Calculated properties

We ran r²SCAN on HSE06 geometries on a phosphorus vacancy complexed with a silicon-for-indium substitution (V(P)–Si(In)) in cubic InP (F-43m, no. 216) (charge +1, spin 1/2, about Cs symmetry, nucleus: P with 4 In at 2.54 to 2.59 Å, 6.62 Å from the atom with the most spin, mean of 2 alike) and found that its N↑ − N↓ in the atom's Voronoi cell is 0.019 electrons.
We ran RPBE//rev-vdW-DF2 on the reaction CuH* → Cu* + H* on Al/Cu-terminated θ-CuAl2(101) (remark: this method puts whole depositions too far uphill) and found that its ΔE_rxn (species adsorbed separately) is -0.19 eV.
When gaseous ZrCl3(dmae) (name: trichloro(2-dimethylaminoethoxo)zirconium) is calculated with binary-encounter-Bethe (BEB) theory on Hartree-Fock orbitals with an ωB97M-V threshold (remark: not checked against measurements), the maximum total electron ionization cross section σ_max is 25.5 Å² and the electron energy at which the ionization cross section peaks is 78 eV.
When the metal atom (of those within 4 Å) whose 1s level changes most at interstitial H (charge +1) in amorphous In-Ga-Zn oxide (In:Ga:Zn = 1:3:6) is calculated with r²SCAN ΔSCF (remark: not checked against measurements; a learned potential made the glass; some sites aren't minima in HSE06; some sites include a lasting rearrangement of the glass), the 1-standard-deviation spread of the Zn 2p XPS chemical shift over the 22 sites at which that atom is zinc is 0.39 eV.
When ZnO (P63mc) with Ge on 2.78% of the Zn sites (1.2×10²¹ cm⁻³) (periodic array of neutral dopants, at the undoped r2SCAN lattice, site symmetry 3m, no spin-orbit coupling) is calculated with DFT (r2SCAN) (remark: not checked against measurements; another form is close in energy, and other methods may prefer it), the rigid-band Fermi level above the CBM of the pristine host at the same electron density is 1.677 eV and the g(EF) of the undoped host in the rigid-band model at equal electron concentration is 3.1e+21 per eV per cm³.
We ran hybrid DFT (HSE06) on a silver-for-hafnium substitution (Ag(Hf)) in monoclinic HfO2 (charge +2, spin 1/2, about C1 symmetry, nucleus: O with 1 Ag at 2.10 Å and 3 Hf at 2.23 to 2.50 Å, 2.56 Å from the atom with the most spin) and found that its Np↑ − Np↓ in the atom's PAW sphere is 0.069 electrons.
When a nitrogen vacancy complexed with a boron-for-aluminum substitution (V(N)–B(Al)) in wurtzite AlN (P63mc, no. 186) (charge +2, spin 1/2, about Cs symmetry, nucleus: N with 4 Al at 1.83 to 1.93 Å, 3.12 Å from the atom with the most spin, mean of 2 alike) is calculated with r²SCAN on HSE06 geometries (remark: in a test radical the isotropic part was over 25% off the all-electron value), the ¹⁴N isotropic hyperfine coupling constant is 5.82 MHz and the nitrogen-14 anisotropic hyperfine parameter (A∥ − a)/2 is 1.55 MHz.
We ran rev-vdW-DF2 on the reaction CH2C(CH)CH2* → CH2C(C)CH2* + H* on Al/Ru-terminated RuAl(110) and found that its C-H bond length in the transition state (breaking bond) is 1.61 Å, its modulus of the imaginary harmonic frequency of the transition structure on a rigid slab is 759 1/cm, its Bader charge on the adsorbate in the transition state (net) is -1.23 e and its ZPE(TS) − ZPE(reactant state) is -0.09 eV.
We ran r²SCAN+rVV10 on the reaction SnBr2* + F* + SiBr4(g) → SnBr3* + SiFBr3(g) at a top Sn atom (originally bonded to 6 F) on SnF4 surface with (001) orientation (1.65 nm² supercell) (remark: not checked against measurements; a state may be metastable) and found that its reaction energy of the ligand's uptake is -0.19 eV.
When the reaction O-H* + O-Ta(OH)4* → (O)2Ta(OH)3* + H2O (condensation; following O-H* + TaCl5 → O-TaCl4* + HCl and then O-TaCl4* + H2O → O-TaCl3(OH)* + HCl and then O-TaCl3(OH)* + H2O → O-TaCl2(OH)2* + HCl and then O-TaCl2(OH)2* + H2O → O-TaCl(OH)3* + HCl and then O-TaCl(OH)3* + H2O → O-Ta(OH)4* + HCl; the grafted Ta is bonded to one O and two OH of the surface) on hydroxylated α-Al2O3(0001), with 15.3 bridging OH per nm² (cell area 1.37 nm²) is calculated with r²SCAN+rVV10, the position of the slab's highest filled level on the vacuum scale following the reaction and release of any volatile product is -5.89 eV, the post-reaction slab LUMO (vs. vacuum, any volatile product removed) is -1.17 eV and the Δμ⊥ per cell after the step vs. the surface before it (positive outward, any gas product removed) is 0.17 e Å.
We ran r²SCAN with semicore states on an O atom (bonded to 3 In and 1 Zn at 2.05 to 2.28 Å) in amorphous In-Zn-O with In:Zn = 1:2 (melt-quench model no. 6, without defects) (remark: such values missed their lab check; a learned potential made the glass) and found that its C_Q(¹⁷O) is -2.76 MHz.
We ran r²SCAN+rVV10 on the 8-formula-unit SrTiO3 perovskite supercell with 1 Nd substituted for Sr and 1 Al for Ti (SG P1, 1 SQS cell, unstressed) (remark: not checked against measurements) and found that its ⟨Sr–X⟩ bond length is 2.717 Å, its minimum Sr bond distance d_min is 2.536 Å, its effective coordination number of Sr is 11.2, its maximum displacement d_max of Sr from its ideal site is 0.07 Å, its ⟨Nd–X⟩ bond length is 2.619 Å and its minimum Nd bond distance d_min is 2.512 Å.
We ran LDA on r²SCAN+rVV10 geometries on a vacuum-separated Hf0.5Zr0.5O2 (100) slab containing 6 cation planes and constructed from the antipolar orthorhombic structure (space group Pbca) (hkl relative to a 10.0 Å × 5.2 Å × 5.1 Å cell, alternating Hf and Zr cation planes, each surface covered with 2 NH3 per 27 Å² cell) (remark: not checked against measurements; sensitive to the arrangement of H) and found that its absolute difference in E_vac between the top and bottom surfaces is 0.00 eV.
When hydrolysis of the Sn–O bond in the SnO cluster model Sn(OH)-OSnOH by H2O in aqueous solution (microsolvated by 3 additional waters, hydrolysis in pure water) is calculated with r²SCAN-D4/SMD//B3LYP-D4 (remark: this method missed its lab check; no saddle was found, so a constrained structure stands in for it; includes the metal's uptake of water; the metal may hold too few waters; forms with a further bridge, which can be much lower, were left out), the ΔG‡ (Sn–O cleavage, 25 °C, vs. separated reactants) is -64.2 kJ/mol.
When the aqueous cleavage of the Si-O bond of Si(C2H5)(OH)2-OSiH3 (a cluster model of a low-k film or a silane's monolayer) by H3PO4 (3 extra explicit H2O, [etchant] = 1 M, associative pathway) is calculated with PBE0-D3(BJ)/SMD//B3LYP-D4 (remark: this method missed its lab check), the Gibbs free energy of the product complex relative to the separated reactants at 25 °C is 18.5 kJ/mol.
When Sb-doped ZnSe (F-43m, 6.25% of Se sites substituted, 1.4×10²¹ cm⁻³) (periodic neutral impurities, r2SCAN lattice of the undoped host, spin-orbit coupling neglected) is calculated with TASK on r²SCAN geometries (remark: not checked against measurements; its carriers are neither clearly free nor bound; the valence band edge is ill-defined), the theoretical VBM-referenced mean energy of the in-gap impurity band (IB) for minority spin is 0.32 eV, the theoretical E_min − EV for the minority-spin impurity band in the band gap is 0.07 eV, the theoretical top of the minority-spin in-gap impurity band relative to the VBM is 0.63 eV, the electron filling of the in-gap impurity band (minority spin) is 75 %, the fraction of the minority-spin in-gap impurity band localized on Sb is 40 % and the contribution from the neighbours of Sb to the impurity band in the band gap (minority spin) is 19 %.
When Ga at the As site near the cation-terminated In0.5Ga0.5As(001) interface with Al2O3 on top (cation-terminated In0.5Ga0.5As(001)/Al2O3, lower face, interface 2, 7.9 Å inside the In0.5Ga0.5As, 2 Ga + 2 In site coordination) is calculated with hybrid DFT (HSE06) (remark: one site in one model), the M_tot (spin) for charge state -2 is 0.00 μ_B, the closest-neighbor bond length of the Ga atom, to another Ga, charge state -2 is 2.388 Å and the IAO-based partial atomic charge on Ga at total charge -2 is -0.46 e.
We ran rev-vdW-DF2 on SiH3N(CH3)2 on CO-precovered (5.7 nm⁻²) Ni-terminated δ-Ni2Si(100), b<a<c (supercell area of 1.05 nm²) (remark: the layer rearranges into a higher form than its reference, and a lower one may exist; an adsorbed state may be short-lived; it may split as it lands) and found that its Bader charge on the adsorbate (net) is 0.09 e, its adsorbate-induced work function change is -0.55 eV and its highest harmonic vibrational frequency of the adsorbate is 3006 1/cm.
We ran HISS on a Si dangling bond (backed by two O and one Si) with added Br near the interface of SiO2 on Si(001) (model 2) (0.9 Å from interface 1 on the amorphous SiO2 side) (remark: one site in one model; the defect moves or rebonds away from this site; the site was built around H, so may be tight; a lower structure may be missing; its depth differs with its charge; not checked against measurements) and found that its energy change on passivation, with atoms exchanged with Br2 molecules and the Fermi level at the centre of the silicon band gap (negative if energy is released) is -1.29 eV and its reaction energy ΔE of defect + HBr → passivated defect + 1/2 H2 (Fermi level at Si midgap, negative when exothermic) is -0.72 eV.
When the reaction Zn(CH3)2(g) → ZnCH3* + CH3* (dissociative adsorption; ZnCH3 goes to the As atom and CH3 to the In atom) at a threefold atom at the trench's edge and the dimer atom that it bears (bare In and bare As) on adsorbate-free InAs(001)-β2(2×4) (2.96 nm² supercell) is calculated with r²SCAN+rVV10, the formed Zn-As bond length in the final state (FS) is 2.33 Å and the formed C-In bond length in the final state (FS) is 2.17 Å.
When BP (F-43m, no. 216) ((111)[1-10] shear loading, all other σij = 0) is calculated with DFT (r2SCAN), the τ_true(γ = 1.4%) is 2.22 GPa, the τ_true(γ = 3.5%) is 5.53 GPa, the τ_true(γ = 7%) is 10.9 GPa, the τ_true(γ = 10.5%) is 16.0 GPa, the τ_true(γ = 14%) is 20.4 GPa and the τ_true(γ = 17.5%) is 23.7 GPa.
We ran rev-vdW-DF2 on an ordered monolayer of the carboxylic acid C3H6O2 (R-COOH → RCOO* + H*, R = ethyl, H* on a surface anion) on bare rutile TiO2(110) (remark: not checked against measurements; sensitive to the slab's thickness; a small difference, which magnifies errors; at one density or more, not every molecule is bonded to the surface; at one density or more, protons moved, so the layer isn't quite the equation's product) and found that its ΔE per added molecule (3.49 → 5.23 molecules/nm², ΔE < 0 favorable) is -0.9 eV.
When the reaction 2 Sc(MeCp)3(g) + Al(N(CH3)2)3(g) → Sc2Al(s) + 6 cyclo[C(CH2)CHCHCHCH](g) + 3/2 C2H2(g) + 3 HCN(g) + 9 H2(g) is calculated with CCSD(T) with measured sublimation enthalpies and rev-vdW-DF2's formation energy of the solid, the ΔH_298K for the reaction is 22.73 eV.
When an added oxygen atom in amorphous TaB2 (single model, transition state limiting the easiest long-range path, neighbours B (1.40 Å), Ta (1.99 Å), Ta (2.03 Å), ZPE not included) is calculated with RPBE on rescaled r²SCAN geometries (remark: not checked against measurements; an unconverged hop may be higher; for H in metallic glasses such barriers are mostly above the measured ones; a learned potential made the glass), the per-atom activation energy of the permeation coefficient with spin-triplet O2 gas as the reference is 0.48 eV and the activation energy for diffusion is 2.37 eV.